crystal  symmetry  system  functional  remark  result
2H-AgGaO2  P63/mmc  -  r2SCAN  -  r2SCAN Boltzmann-transport lattice thermal conductivity κl along the best-conducting direction at room temperature 28.27 W/(m K)
CoLaN3  P4bm, #100  temperature: 300  r2SCAN  without scattering by electrons or spins; metallic, and in good metals electrons carry most of the heat; the lattice part leaves out scattering by electrons, so may be too high  r2SCAN Boltzmann-transport lattice thermal conductivity κl along the best-conducting direction at room temperature 3.49 W/(m K); κL (avg., isotopically pure, 300 K, r2SCAN-BTE) 2.75 W/(m K); a-axis lattice thermal conductivity at room temperature (r2SCAN, phonon BTE) 1.49 W/(m K); κL along b at room temperature (r2SCAN, phonon BTE) 3.27 W/(m K); lattice thermal conductivity along the c axis at room temperature (BTE, r2SCAN) 3.49 W/(m K)
MgCN2  R-3m, #166  -  r²SCAN+rVV10  -  r2SCAN Boltzmann-transport lattice thermal conductivity κl along the best-conducting direction at room temperature 27.75 W/(m K)
ZrHf7O16  P1, #1  -  r2SCAN  -  r2SCAN Boltzmann-transport lattice thermal conductivity κl along the best-conducting direction at room temperature 10.04 W/(m K)
NaZn2AlS4  I-42m  -  r²SCAN+rVV10  -  r2SCAN Boltzmann-transport lattice thermal conductivity κl along the best-conducting direction at room temperature 5.86 W/(m K)
AlNaK2As2  Ibam, #72  -  r²SCAN+rVV10  -  r2SCAN Boltzmann-transport lattice thermal conductivity κl along the best-conducting direction at room temperature 3.45 W/(m K)
NdBiO3  R3c  -  r2SCAN  -  r2SCAN Boltzmann-transport lattice thermal conductivity κl along the best-conducting direction at room temperature 3.32 W/(m K)
Cu2HgSiTe2Se2  Fmm2  temperature: 300  r²SCAN+rVV10  -  r2SCAN Boltzmann-transport lattice thermal conductivity κl along the best-conducting direction at room temperature 1.05 W/(m K); κL (avg., isotopically pure, 300 K, r2SCAN-BTE) 0.97 W/(m K); four-phonon (4ph) share of scattering among the phonons responsible for heat transport at room temperature from the Peierls–Boltzmann equation in r2SCAN 34.0 %; phonon mean-free-path at a normalised accumulated thermal conductivity of 0.5 at room temperature (Peierls–Boltzmann equation, r²SCAN) 8.0 nm; a-axis lattice thermal conductivity at room temperature (r2SCAN, phonon BTE) 1.02 W/(m K); κL along b at room temperature (r2SCAN, phonon BTE) 1.05 W/(m K)
CdTeO4  Pbcn, #60  -  r2SCAN  -  r2SCAN Boltzmann-transport lattice thermal conductivity κl along the best-conducting direction at room temperature 6.39 W/(m K)
Ga4HgSb4Te  R3m, #160  -  r2SCAN  -  r2SCAN Boltzmann-transport lattice thermal conductivity κl along the best-conducting direction at room temperature 4.81 W/(m K)
ZrGeTe4  Cmc2_1, #36  -  r²SCAN+rVV10  -  r2SCAN Boltzmann-transport lattice thermal conductivity κl along the best-conducting direction at room temperature 7.42 W/(m K)
Tl2P2S6  Immm, #71  -  r²SCAN+rVV10  -  r2SCAN Boltzmann-transport lattice thermal conductivity κl along the best-conducting direction at room temperature 0.53 W/(m K)
MgAs2  I4122  -  r2SCAN  -  r2SCAN Boltzmann-transport lattice thermal conductivity κl along the best-conducting direction at room temperature 9.18 W/(m K)
Zn2MgS3  Cc, #9  temperature: 300  r2SCAN  -  r2SCAN Boltzmann-transport lattice thermal conductivity κl along the best-conducting direction at room temperature 15.66 W/(m K); κL (avg., isotopically pure, 300 K, r2SCAN-BTE) 14.70 W/(m K); four-phonon (4ph) share of scattering among the phonons responsible for heat transport at room temperature from the Peierls–Boltzmann equation in r2SCAN 9.5 %; phonon mean-free-path at a normalised accumulated thermal conductivity of 0.5 at room temperature (Peierls–Boltzmann equation, r²SCAN) 237.6 nm; a-axis lattice thermal conductivity at room temperature (r2SCAN, phonon BTE) 15.13 W/(m K); κL along b at room temperature (r2SCAN, phonon BTE) 13.17 W/(m K)
InZnAsS  R3m, #160  -  r²SCAN+rVV10  -  r2SCAN Boltzmann-transport lattice thermal conductivity κl along the best-conducting direction at room temperature 8.72 W/(m K)
K2NiF4-type SnBa2O4  -  -  r2SCAN  -  r2SCAN Boltzmann-transport lattice thermal conductivity κl along the best-conducting direction at room temperature 6.70 W/(m K)
As2Te2S  P21/c  temperature: 300  r²SCAN+rVV10  -  r2SCAN Boltzmann-transport lattice thermal conductivity κl along the best-conducting direction at room temperature 3.30 W/(m K); κL (avg., isotopically pure, 300 K, r2SCAN-BTE) 2.16 W/(m K); four-phonon (4ph) share of scattering among the phonons responsible for heat transport at room temperature from the Peierls–Boltzmann equation in r2SCAN 9.2 %; phonon mean-free-path at a normalised accumulated thermal conductivity of 0.5 at room temperature (Peierls–Boltzmann equation, r²SCAN) 27.9 nm; a-axis lattice thermal conductivity at room temperature (r2SCAN, phonon BTE) 2.26 W/(m K); κL along b at room temperature (r2SCAN, phonon BTE) 0.88 W/(m K)
gamma-Zn3P2O8  -  -  r2SCAN  -  r2SCAN Boltzmann-transport lattice thermal conductivity κl along the best-conducting direction at room temperature 1.63 W/(m K)
ZnBa2Sb2  Ibam, #72  -  r2SCAN  -  r2SCAN Boltzmann-transport lattice thermal conductivity κl along the best-conducting direction at room temperature 1.69 W/(m K); r2SCAN gain in phonon thermal conductivity at room temperature with all elements monoisotopic 0.4 %
Na3BP2  P2_1/c, #14  -  r2SCAN  -  r2SCAN Boltzmann-transport lattice thermal conductivity κl along the best-conducting direction at room temperature 1.19 W/(m K)
CaHgSn2P4  I-4  -  r²SCAN+rVV10  -  r2SCAN Boltzmann-transport lattice thermal conductivity κl along the best-conducting direction at room temperature 0.92 W/(m K)
Bi2SeS2  R-3m  -  r²SCAN+rVV10  -  r2SCAN Boltzmann-transport lattice thermal conductivity κl along the best-conducting direction at room temperature 3.11 W/(m K)
Ga10ZnO16  R3m, #160  -  r2SCAN  -  r2SCAN Boltzmann-transport lattice thermal conductivity κl along the best-conducting direction at room temperature 13.55 W/(m K)
Bi4Cu3La3  I-43d, #220  -  r2SCAN  -  r2SCAN Boltzmann-transport lattice thermal conductivity κl along the best-conducting direction at room temperature 2.36 W/(m K)